Simulation summary

* elementary step SiHCl<sub>3</sub>* → SiHCl<sub>2</sub>* + Cl* on the Si termination of TaSi<sub>2</sub>(10-12) at 7.9 nm⁻² Br precoverage, supercell area of 1.53 nm²: r2SCAN+rVV10//rev-vdW-DF2 (remark: the same calculation in rev-vdW-DF2 missed its lab check on clean surfaces' barriers; the layer has a lower arrangement that the search missed; the surface itself rearranges; the layer rearranges into a higher form than its reference, and a lower one may exist; may include a further rebuilding of the surface; only an estimate, as no saddle converged; it binds differently on the clean surface) energy of the transition state less that on the clean surface, both relative to the gas 2.23 eV